First-principles data

## clean (2 × 1) Si(001) surface, band of the bend of SiH bonded to Ge and two Si (2 modes per cell) at the reacting site after the step SiH3CH3(g) → SiH2CH3* + H* (at the two atoms of one dimer (bare Si and bare Ge)), slab model with a cell area of 2.4 nm²
r2SCAN+rVV10 results
remark: the product may have lower forms
lowest harmonic frequency in the band: 606 1/cm
harmonic wave number of the uppermost mode in the band: 623 1/cm

## OH-terminated α-cristobalite SiO2(101) with 4.9 single Si-OH groups per nm², band of the symmetric C-H stretch of CH3 bonded to O (2 modes per cell) at the reacting site after the step O-H* + SiPh(OMe)3 → O-SiPh(OMe)2* + MeOH, slab model with a cell area of 1.6 nm²
r2SCAN+rVV10 results
remark: such values missed their lab check in r2SCAN+rVV10; the product may have lower forms
lowest harmonic frequency in the band: 3014 1/cm
harmonic wave number of the uppermost mode in the band: 3020 1/cm

## hydroxylated α-Al2O3(0001), with 15.3 bridging OH per nm², band of the antisymmetric C-H stretch of CH3 bonded to C (4 modes per cell) at the reacting site after the step O-H* + Hf(MeCp)2Me(OMe) → O-Hf(MeCp)2(OMe)* + CH4, 1.4 nm² cell
r2SCAN+rVV10 results
remark: such values missed their lab check in r2SCAN+rVV10; the product may have lower forms
lowest harmonic frequency in the band: 3045 1/cm
harmonic wave number of the uppermost mode in the band: 3089 1/cm
band position in the harmonic approximation with the electric vector perpendicular to the surface: 3070 1/cm
harmonic IR band position for light polarized parallel to the surface: 3056 1/cm

## β-Si3N4(0001) covered with NH2 (6.0 nm⁻²) and NH (6.0 nm⁻²), band of the Si-N stretch of NH2 bonded to Hf and Si (mixed with the motion of the slab's own bonds; 4 modes per cell) at the reacting site after the step N-H* + Hf(OMe)4 → N-Hf(OMe)3* + MeOH, slab model with a cell area of 1.5 nm²
r2SCAN+rVV10 results
remark: such values missed their lab check in r2SCAN+rVV10; the product may have lower forms
lowest harmonic frequency in the band: 792 1/cm
harmonic wave number of the uppermost mode in the band: 838 1/cm
band position in the harmonic approximation with the electric vector perpendicular to the surface: 835 1/cm
harmonic IR band position for light polarized parallel to the surface: 816 1/cm

## germanium (100)-(2×1) surface with one OH group and one hydrogen atom per dimer and the groups lined up on one side of the row, band of the Hf-N stretch of N bonded to two C and Hf (mixed with the rock of CH3 bonded to N; 2 modes per cell) at the reacting site after the step O-H* + Hf(NMe2)4 → O-Hf(NMe2)3* + HNMe2, slab model with a cell area of 1.3 nm²
r2SCAN+rVV10 results
remark: the product may have lower forms
lowest harmonic frequency in the band: 508 1/cm
harmonic wave number of the uppermost mode in the band: 538 1/cm
band position in the harmonic approximation with the electric vector perpendicular to the surface: 528 1/cm
harmonic IR band position for light polarized parallel to the surface: 513 1/cm

## aminated monoclinic HfO2(001), with 3.8 bridging NH2 and 3.8 bridging OH per nm², band of the bend of OH bonded to two Hf (the higher in wavenumber of 2 such; 4 modes per cell), slab model with a cell area of 1.1 nm²
r2SCAN+rVV10 results
remark: such values missed their lab check in r2SCAN+rVV10
lowest harmonic frequency in the band: 1213 1/cm
harmonic wave number of the uppermost mode in the band: 1217 1/cm